Within PBE0-D3(BJ)//ωB97X-D3(BJ), ion-pair production in the gas phase (e + MoOFCl → MoOF⁺ + Cl⁻ + e) (remark: not checked against measurements) is found to have a thermochemical threshold energy at 0 K of 9.33 eV.